Simulation summary

Q: What does hybrid DFT (HSE06) give for a Fe dopant on a Ti site in anatase TiO2 [I41/amd] (charge +1, spin 3/2, about D2d symmetry, nucleus: Ti with 6 O at 1.91 to 2.01 Å, 3.8 Å from the atom with the most spin, mean of 4 alike) (remark: hardly checked against measurements for such a metal; a lower, rearranged state exists)?
A: The isotropic part of the ⁴⁷Ti hyperfine tensor is -0.42 MHz and the ⁴⁷Ti anisotropic hyperfine coupling b (A∥ = a + 2b) is -0.07 MHz.